Computed values

With r2SCAN+U, we obtain for monoclinic NiCO₄ (space group P2₁) a Ni 3d PDOS per atom integrated over occupied states of 8.2, a normalized first moment of the occupied Ni 3d projected density of states about the VBM of -2.83 eV, a C 2p PDOS per atom integrated over occupied states of 1.4, a normalized first moment of the occupied C 2p projected density of states about the VBM of -6.44 eV, an O 2p PDOS per atom integrated over occupied states of 4.6 and a normalized first moment of the occupied O 2p projected density of states about the VBM of -3.99 eV.